Within MS0, Hf₂SSe₃ (P3̄m1) is found to have a CBM effective mass of 0.47 m_0.
KRbSe (F4̄3m) was studied in BEEF-vdW, where its CBM effective mass equals 0.32 m_0.
Within DFT (r2SCAN), Nb₂S₆Sr (C2/m) is found to have a CBM effective mass of 0.98 m_0.
CdHg₂MgS₄ (I4̄2m) was studied in DFT (LDA), where its CBM effective mass equals 0.07 m_0.